## a-InGaZnO4 at a low density of 5.53 g/cm³, Ga atom (bonded to 4 O at 1.81 to 1.89 Å), defect-free, quenched sample 7
HSE06 on r²SCAN geometries results
remark: such values missed their lab check; a learned potential made the glass
⁷¹Ga quadrupole coupling constant (C_Q): -14.4 MHz